First-principles data

When As(Ta) in ferroelectric lithium tantalate (space group R3c) is calculated with G0W0@r²SCAN + r²SCAN relaxation energies (remark: the host's gap is unsure; the carriers probably lie mostly on the host's atoms; not converged with the cell's size; not checked against measurements), the transition level ε(0/−2) measured from the VBM is 3.97 eV.
We ran HSE06 hybrid DFT on V(Ge) in zincblende SiGe (space group F4̄3m) (an ordered alloy, charge -1, spin 1/2, about Cs symmetry, nucleus: Si with 4 Ge at 2.40 to 2.43 Å, 7.52 Å from the atom with the most spin) (remark: a lower, rearranged state exists; the state is in doubt; the ground state is unsure) and found that its spin density integrated over the atom's Voronoi cell is 0.034 electrons, its atomic s spin population ρs (PAW sphere) is 0.003 electrons, its site-projected net spin of p character (PAW sphere) is 0.013 electrons and its d-projected spin magnetization within the atom's PAW sphere is 0.001 electrons.
When an In atom (neighbours O at 2.03, 2.05, 2.12, 2.23 and 2.43 Å; nearest metal Zn at 3.15 Å; 2.76 Å from the defect) at interstitial H (charge +1; as a hydroxyl; nearest metals Zn at 2.4 Å, Zn at 2.5 Å, In at 2.8 Å, Ga at 3.0 Å and In at 3.1 Å) in amorphous In-Ga-Zn oxide (In:Ga:Zn = 2:1:2) is calculated with HSE06 on r²SCAN geometries (remark: such values missed their lab check, which had only other elements; a learned potential made the glass), the nuclear quadrupole interaction constant C_Q(¹¹⁵In) is -317 MHz and the electric-field-gradient (EFG) asymmetry η is 0.78.
We ran HSE06 hybrid DFT on H_i near the Si₃N₄/Al₀.₂₅Ga₀.₇₅N interface, both polar faces of Al₀.₂₅Ga₀.₇₅N (1.2 Å into the Al0.25Ga0.75N from interface 1, the metal face, (0001), of Al0.25Ga0.75N against Si3N4, bonded to 1 N at charge +1, bonded to 2 Al + 1 Ga at charge -1) (remark: one site in one model; shallow levels aren't counted; its depth differs with its charge) and found that its thermodynamically stable charge state for EF at the Al₀.₂₅Ga₀.₇₅N valence band maximum is 1 e and its lowest-energy charge state with the Fermi level at the Al₀.₂₅Ga₀.₇₅N CBM is -1 e.
When a surface Al atom (bonded to 6 Al, and to Cl of the adsorbate; 0.3 Å above the adsorbate-free surface's top heavy atom) beside the adsorbed product of the step MoO2Cl2 → MoO2Cl* + Cl* on bare Al(111) (coverage 0.91 per nm²) is calculated with PBEsol ΔSCF on r²SCAN+rVV10 geometries (remark: its lab check passed, but had no case like this; not fully relaxed in its magnetic state; the product may have lower forms), the BE(Al 2p3/2) relative to the Fermi edge with single-line experimental calibration is 73.08 eV and the binding energy offset of the aluminum 2p3/2 photoemission peak from the substrate's own peak is 0.44 eV.
We ran HSE06 hybrid DFT on interstitial Co in monoclinic HfO2 (space group P21/c) (in its lowest form at each charge) (remark: not checked against measurements) and found that its V_rel (q = +3, EF = VBM) is 7.6 Å³ and its relaxation volume (charge state +3, electron reservoir at the CBM) is 7.7 Å³.
When wurtzite GaN with Sc on 8.33% of the cation sites ((0001) film at 0% biaxial strain, one quasi-random Ga44Sc4N48 cell) is calculated with r2SCAN meta-GGA (remark: not checked against measurements), the static relative permittivity εr normal to c at constant strain is 9.90 and the εzz (static, z ∥ c) at constant strain is 11.19.
When antipolar HfO₂ (orthorhombic, Pbca, No. 61) with site occupancies of 12.5% La (cation) and 6.25% F (anion) (cell and ions relaxed to zero stress, single Hf₂₈La₄O₆₀F₄ SQS cell) is calculated with DFT (PBEsol) (remark: not checked against measurements), the relative energy (polar Pca2_1 phase = 0) is -6.4 meV per formula unit.